Simulation summary

Q: What does r2SCAN+rVV10 give for CuFeSb (P4/nmm)?
A: The calculated band gap is 0.00 eV.

Q: What does HISS give for C substituting for O (next to 3 Al and 1 Ti) in β-Al2TiO5 (Cmcm) (1 in 30)?
A: The calculated widest gap near the Fermi level is 3.734 eV, the calculated gap between filled and empty levels is 3.734 eV, the net spin moment of the cell is 2 μB and the largest spin moment on one atom is 1.041 μB.